First-principles data

orthorhombic TaCoAs in Pnma, orthorhombic by r²SCAN => ΔH_f -0.37 eV per atom
C2HN3 in Cmc21 by r²SCAN => magnetic moment 0.00 μB per atom
Cs2Cr3ZrO12 in R32 by r²SCAN => V/N 17.6 Å3/atom
monoclinic Pb2Au4SeS3 in C2, monoclinic by r²SCAN+rVV10 => crystal density 9.40 g/cc, E_coh 3.61 eV per atom
hexagonal TiTaC2 in P6_3/mmc, hexagonal by r²SCAN => ΔH_f -0.80 eV per atom
monoclinic MnFeP2O7 in Pc, monoclinic by r²SCAN+U => crystal density 2.50 g/cc
cubic Fe3Co4As in Im-3m, cubic, transition: Curie by PBE disordered spins, mean field => mean-field Curie temperature from disordered local moments 1233 K
monoclinic Cs2SnSe3 in C2/m, monoclinic by GGA-PBE => ΔH_f -0.95 eV per atom